Computed values

At the HSE06 hybrid DFT level, a neutral Na-on-Al antisite in rhombohedral NaAlPb2O6 (R3) (40-atom supercell, elemental reference states) (remark: doubtful: it includes the strain energy of another functional's geometry) shows a defect formation energy of 8.86 eV.
According to optB88-vdW, a neutral N interstitial defect in monoclinic Ag4Cu (C2/m) (Cu-rich environment, 30 atoms per supercell) (remark: doubtful: it includes the strain energy of another functional's geometry) has a defect formation energy of 2.35 eV.
According to HSE06 hybrid DFT, a neutral Ta vacancy in TaPt2 (Immm) (27-atom cell, Ta-rich) (remark: doubtful: it includes the strain energy of another functional's geometry) has a defect formation energy of 3.86 eV.
At the DFT (PBEsol) level, a neutral N vacancy (next to 4 Hf and 2 Ti) in orthorhombic Hf3TiN4 (Cmmm) (32-atom supercell, elemental reference states) (remark: doubtful) shows a defect formation energy of 3.23 eV.
At the DFT-LDA level, a neutral Br interstitial in rhombohedral Cs2SnHgBr6 (R-3) (30-atom supercell, elemental reference states) (remark: doubtful: it includes the strain energy of another functional's geometry) shows a defect formation energy of -0.45 eV.
According to optB88-vdW, a neutral Sn interstitial in cubic Sn3Sb4 (P-43m) (Sb-rich environment, 28 atoms per supercell) has a defect formation energy of 1.26 eV.
At the MACE-MPA-0 (machine-learned potential) level, a neutral Cd vacancy in tetragonal MgCdS2 (P-4m2) (32-atom supercell, elemental reference states) shows a defect formation energy of 2.97 eV.
According to SCAN+rVV10, a neutral In-on-Sb antisite in tetragonal Pd6InSb (P4/mmm) (32-atom supercell, elemental reference states) (remark: doubtful: it includes the strain energy of another functional's geometry) has a defect formation energy of 0.02 eV.
According to HSE06 hybrid DFT, a neutral C interstitial defect in cubic Ti3Cu (Pm-3n) (Ti-rich environment, 32 atoms per supercell) (remark: doubtful: it includes the strain energy of another functional's geometry) has a defect formation energy of 0.21 eV.
According to MACE-MPA-0 (machine-learned potential), a neutral S interstitial in trigonal ZrMo3S5Te3 (P3m1) (36-atom supercell, elemental reference states) (remark: doubtful: it includes the strain energy of another functional's geometry) has a defect formation energy of 0.21 eV.
At the HSE06 hybrid DFT level, a neutral vanadium-on-Ru antisite in orthorhombic V6MnRu (Amm2) (32-atom supercell, elemental reference states) (remark: doubtful: it includes the strain energy of another functional's geometry) shows a defect formation energy of 1.74 eV.
According to r2SCAN meta-GGA, a neutral Si-on-Ge antisite (site 1 of 2) in Ge3Si5 (P-4m2) (32-atom cell, Ge-rich) has a defect formation energy of -0.05 eV.
At the vdW-DF2 level, a neutral La vacancy in BaLa2FeS5 (I4/mcm) (36-atom cell, from the pure elements) (remark: doubtful: it includes the strain energy of another functional's geometry) shows a defect formation energy of 5.18 eV.
At the r²SCAN+D4 level, a neutral H vacancy (3-fold site) in triclinic CsPH (P1) (36-atom supercell, elemental reference states) shows a defect formation energy of 0.65 eV.
According to DFT (PBEsol), a neutral Pb vacancy (next to 3 S and 3 Te) in rhombohedral Pb8S3SeTe4 (R-3m) (32-atom supercell, elemental reference states) has a defect formation energy of 2.19 eV.
According to DFT (PBEsol), a neutral Hf vacancy in ScHf3N4 (Pm-3m) (32-atom cell, from the pure elements) (remark: doubtful) has a defect formation energy of 3.34 eV.
According to SevenNet-0 (machine-learned potential), a neutral Al vacancy (site 2 of 3) in tetragonal IrRh4Al5 (P4/mmm) (40-atom supercell, elemental reference states) has a defect formation energy of 2.79 eV.
At the MACE-MPA-0 (machine-learned potential) level, a neutral Nb-on-Ru antisite in orthorhombic Ta2NbWRu2 (Cmmm) (24-atom supercell, elemental reference states) shows a defect formation energy of 0.30 eV.
At the HSE06 hybrid DFT level, a neutral Se vacancy (site 7 of 7) in monoclinic Ta2W2SSe7 (Pm) (24-atom supercell, elemental reference states) (remark: doubtful: it includes the strain energy of another functional's geometry) shows a defect formation energy of 3.24 eV.
According to DFT (PBEsol), a neutral S interstitial in orthorhombic SrSnS3 (Cmcm) (30-atom supercell, elemental reference states) has a defect formation energy of 1.21 eV.
According to SOGGA11, a neutral P interstitial in monoclinic Ga4Al2P3As3 (Pm) (24-atom supercell, elemental reference states) (remark: doubtful: it includes the strain energy of another functional's geometry) has a defect formation energy of 2.91 eV.
According to SevenNet-0 (machine-learned potential), a neutral S interstitial in monoclinic Y6As5S (C2/m) (36-atom supercell, elemental reference states) has a defect formation energy of 1.20 eV.
According to HSE06 hybrid DFT, a neutral Al vacancy in rhombohedral Ca2RhAl3 (R-3m) (24-atom supercell, elemental reference states) (remark: doubtful: it includes the strain energy of another functional's geometry) has a defect formation energy of 1.68 eV.
According to DFT (PBEsol), a neutral Al vacancy (site 2 of 3) in trigonal Ni2AgAl3 (P3m1) (24-atom supercell, elemental reference states) has a defect formation energy of 1.87 eV.
According to DFT (PBEsol), a neutral Nb interstitial in hexagonal Nb3SnS6 (P6_322) (40-atom supercell, elemental reference states) has a defect formation energy of 0.71 eV.
At the DFT-LDA level, a neutral W-on-Mo antisite in orthorhombic WTiMo2S8 (Imm2) (24-atom supercell, elemental reference states) (remark: doubtful: it includes the strain energy of another functional's geometry) shows a defect formation energy of 0.23 eV.
At the r2SCAN meta-GGA level, a neutral Pt-on-Rh antisite in orthorhombic RhPt2B (Pmmn) (32-atom supercell, elemental reference states) shows a defect formation energy of 0.07 eV.
At the DFT-LDA level, a neutral Ge-on-Se antisite (site 3 of 5) in monoclinic Ge7SSe5Te (Cm) (42-atom supercell, elemental reference states) (remark: doubtful: it includes the strain energy of another functional's geometry) shows a defect formation energy of 1.65 eV.
At the r2SCAN meta-GGA level, a neutral Zn vacancy (13-fold site) in tetragonal HfPdZn4 (P4/mmm) (24-atom supercell, elemental reference states) shows a defect formation energy of 1.38 eV.
According to DFT (PBEsol), a neutral Ta vacancy in TaRuPtPd (Pmmm) (32-atom cell, from the pure elements) has a defect formation energy of 4.04 eV.
At the r²SCAN+D3(BJ) level, a neutral Sn-on-Zr antisite in triclinic Hf2Zr2SnS10 (P-1) (30-atom supercell, elemental reference states) shows a defect formation energy of 4.07 eV.
At the DFT (PBEsol) level, a neutral Pd vacancy in cubic PtPdNi4 (F-43m) (24-atom supercell, elemental reference states) shows a defect formation energy of 2.12 eV.